Computed values

Crystal	Symmetry	System	Theory	Remark	Result
Sb4O2S2TeSe	P-1	P-1 chemical order, 67% hetero-pairs	MACE-MPA-0+D3(BJ) (machine-learned potential)	-	heat of formation -0.69 eV per atom
La2Li3AlGe4	P-4m2	-	SCAN	-	density of states within about 0.2 eV of the Fermi energy 0.092 states/eV per atom
YCuPb	P63/mmc	-	SevenNet-0 (machine-learned potential)	without LO-TO splitting	top zone-centre optical mode 156 cm^-1
BiSnAg	P4_2/mmc	-	HSE06 hybrid DFT	doubtful: it includes the strain energy of another functional's geometry	energy relative to the F-43m ordering -14.20 meV/atom
Al3PtFe2	P4/mmm	-1% uniaxial strain parallel to [100]	r²SCAN+rVV10	-	density of states within about 0.2 eV of the Fermi energy 0.550 states/eV per atom; spin polarization near the Fermi level -50.42 %; maximum local spin moment 0.322 μ_B
GaNiRu2Zr4	R-3m	+0.8% uniaxial strain parallel to [0001]	GGA-PBEsol	-	cell volume per atom 17.1 Å3/atom
PdNi2In	I-4m2	-	HSE06 hybrid DFT	doubtful: it includes the strain energy of another functional's geometry	heat of formation -0.20 eV per atom
CuAgPS4	I-4	(001) biaxial strain, ε = -1.5%	DFT-LDA	-	density of states within about 0.2 eV of the Fermi energy 0.674 states/eV per atom
ZrWS4	P2/m	-	GGA-PBEsol	-	density of states within about 0.2 eV of the Fermi energy 0.548 states/eV per atom
TaNa3Se3Te	Cmc2_1	-	HSE06 hybrid DFT	-	cell volume per atom 28.0 Å3/atom
Hf3PAs	Cmcm	-	SevenNet-l3i5 (machine-learned potential)	doubtful: it relaxed to a cell whose proportions differ from the given one's by over 8%; without LO-TO splitting	top zone-centre optical mode 326 cm^-1
C10H4Cl4N2O2	C2/c	at 3 GPa	HSE06+D3(BJ)	-	calculated direct gap Eg,dir 3.549 eV